- Cu4ZnCdSi2S4Se4 (space group P1): PBEsol (remark: doubtful: it relaxed to a cell whose proportions differ from the given one's by over 8%) calculated VBM–CBM gap 0.7 eV
- Mg2ZnO3 (space group Cmmm), (010) surface, 19.1 Å film: PBEsol calculated VBM–CBM gap 1.6 eV
- AlPd<sub>2</sub>Pt (space group #140), (1 0 1) face, slab thickness = 4.4 Å: HSE06 calculated VBM–CBM gap 0.0 eV
- MoV (space group #227), (1 1 0) face, slab thickness = 17.2 Å: HSE06 calculated VBM–CBM gap 0.0 eV
- ZrZn<sub>2</sub>Ge<sub>2</sub> (space group #63): PBEsol calculated VBM–CBM gap 0.0 eV
- ZnRuSc<sub>4</sub> (space group #123), (1 0 1) face, slab thickness = 12.4 Å: HSE06 calculated VBM–CBM gap 0.0 eV
- Mo<sub>6</sub>W<sub>5</sub>V (space group #71), (0 0 1) face, slab thickness = 6.6 Å: HSE06 calculated VBM–CBM gap 0.0 eV
- Ta<sub>2</sub>MnS<sub>6</sub> (space group #12), 2D slab, 1-layer-thick film: HSE06+D3(BJ) calculated VBM–CBM gap 0.0 eV
- Ge2Ni2Tb (space group I4/mmm, no. 139), (100) surface plane, 4.0 Å thick film: HSE06 calculated VBM–CBM gap 0.0 eV
- Sr3Si2As4 (space group C2/c), (001) surface, 6.2 Å film: HSE06 calculated VBM–CBM gap 1.8 eV
- Ni<sub>2</sub>Pt<sub>7</sub>, (11-20)-oriented film, roughly 7 Å in thickness, a {211} face of the cubic parent, outermost platinum substituted with palladium: HSE06 calculated VBM–CBM gap 0.0 eV
- Mg2BrI3 (space group Pm): HSEsol calculated VBM–CBM gap 4.4 eV